PET-OMat-S (machine-learned potential) predicts that a neutral Cl interstitial in ordered Cs₀.₂₅Rb₀.₂₅K₀.₅Cl (P2/m) (pure-element reservoirs, 32-atom supercell) has a defect formation energy of 0.1 eV.

rev-vdW-DF2 predicts that Pt₉InSn₂ (P4/mmm) has a density of states within about 0.4 eV of the Fermi level of 0.444 states/eV per atom.

PBEsol gives the neutral Pd vacancy (site 5 of 6) in Pd₁₅CuIn₄ (P4/mmm) (pure-element reservoirs, 40-atom supercell) a defect formation energy of 1.2 eV.

LDA predicts that neutral antisite Cu on the Hf sublattice in HfCu₄Al (F-43m) (48-atom host supercell) has a density of states within about 0.4 eV of the Fermi level of 0.367 states/eV per atom.

HSE06 predicts that the Mg₅Sn₂(110) surface (Ibam) (13.1 Å thick layer) has a density of states within about 0.2 eV of the Fermi level of 0.280 states/eV per atom.

MS2 gives the neutral Al vacancy (site 5 of 6) in Al₆P₂As₃Sb (P3m1) (48-atom host supercell) (remark: doubtful: the moment doesn't fit the electron count, so bands are partly filled on this k-mesh) a net spin moment of the cell of 1.159 μB and a largest spin moment on one atom of 0.294 μB.

PET-OMat-S (machine-learned potential) gives Hf substituting for Ti (next to 6 Ge, 4 Si, 2 Ti and 2 W) in Ti3WGe4Si4 (P2) (1 in 6) a substitution energy of 0.2 eV.

r²SCAN predicts that ordered Rh₃Mg₂In₀.₅Ga₀.₅ (I4/mmm) has a density of states within about 0.4 eV of the Fermi level of 0.411 states/eV per atom and an energy of mixing from Rh3Mg2In and Rh3Mg2Ga in the P4/mmm structure of 17.54 meV/atom.